DFT results

PBEsol gives a neutral Ga vacancy (next to 2 N and 2 P) in Ga3NP2 (Imm2) (30-atom cell, from the pure elements) an energy of formation of 3.69 eV.

optB86b-vdW predicts that a neutral Ga-site vacancy (V_Ga) (next to 2 Fe and 9 Ga) in MnFeGa12 (Amm2) (28-atom cell, from the pure elements) (remark: doubtful: it includes the strain energy of another functional's geometry) has an energy of formation of 0.41 eV.

PBEsol predicts that a neutral O-site vacancy (V_O) in Ca3RhFeO6 (R-3c) (44-atom cell, from the pure elements) has an energy of formation of 3.50 eV.

PET-OMat-S (machine-learned potential) predicts that a neutral In interstitial in CaIn2PbCl6 (R3) (30-atom cell, from the pure elements) has an energy of formation of 1.23 eV.

PBEsol predicts that a neutral C interstitial in Ta8Mo (I4/mmm) (27-atom cell, from the pure elements) (remark: doubtful) has an energy of formation of -0.76 eV.

r2SCAN+SOC gives a neutral Rh vacancy in Sr6RhPt (P-31c) (32-atom cell, from the pure elements) (remark: doubtful: it includes the strain energy of another functional's geometry) an energy of formation of 0.60 eV.

LDA predicts that a neutral Si-on-Sn antisite in CdSnSiO5 (C2/c) (48-atom cell, from the pure elements) (remark: doubtful: it includes the strain energy of another functional's geometry) has an energy of formation of -2.78 eV.

HSE06 gives a neutral Ni-site vacancy (V_Ni) in MoPt3Ni3 (P63/m) (28-atom cell, from the pure elements) (remark: doubtful: it includes the strain energy of another functional's geometry) an energy of formation of 1.23 eV.